GFN1-xTB (tight binding) run on Ag8Al in I4/mmm, tetragonal, under biaxial strain of +1.5% in the (110) plane finished: atomic volume = 18.6 Å^3/atom
r2SCAN+rVV10 run on Pb5SnS4Se2 in P-3m1, trigonal finished: atomic volume = 26.8 Å^3/atom
PET-MAD-S 1.6 (machine-learned potential) run on AuCNS in R3m finished: formation energy = 0.41 eV/atom
OFR2 run on V6C3N in R3, rhombohedral finished: calculated band-gap energy = 0.00 eV
HSE06 hybrid DFT run on CsNa2Bi in Pmmn, orthorhombic, at a pressure of 6 GPa (remark: doubtful: the result may have an error that comes from the set-up or the analysis; without LO-TO splitting) finished: maximum zone-center phonon frequency (no LO-TO splitting) = 163 cm^-1
HSE06 hybrid DFT run on Sn3Si2Ge in Imm2, orthorhombic, under biaxial strain of -0.5% in the (001) plane finished: atomic volume = 27.3 Å^3/atom
HSE06 hybrid DFT run on In2Ga2As2PSb in Cmm2 finished: hole effective mass (harmonic mean over directions) = 0.098 m₀, E_mix (ref. In2Ga2P3Sb and In2Ga2As3Sb, both Cmm2) = 2.560 meV atom⁻¹
PET-OMat-S (machine-learned potential) run on VPd5Zn in P4/mmm, tetragonal finished: bulk modulus B = 135 GPa
GLLB-SC run on BeCN2 in I-42d, tetragonal, at a pressure of 12 GPa finished: calculated Eg (direct) = 6.613 eV
DFT (PBEsol) run on VBiO5 in C2/c, monoclinic, under biaxial strain of +1.5% in the (001) plane (remark: doubtful) finished: average electronic part of the relative permittivity = 5.101, mean long-wavelength refractive index = 2.259
optB88-vdW run on Ca2FeCo3Si2P2 in C2, monoclinic, ε_biax = +2.4% in the (001) plane, all other strains zero finished: near-Fermi-level density of states (DOS, window half-width ≈ 0.2 eV) = 0.530 states/eV per atom, strain energy = 12.58 meV atom⁻¹, direction-averaged in-plane stress σip (positive for tension) = 5.134 GPa
r2SCAN+rVV10 run on Sc3NiCu2 in Cmmm, orthorhombic, ε_biax = +3% in the (001) plane, all other strains zero finished: near-Fermi-level density of states (DOS, window half-width ≈ 0.2 eV) = 0.667 states/eV per atom, strain energy = 20.17 meV atom⁻¹, direction-averaged in-plane stress σip (positive for tension) = 6.178 GPa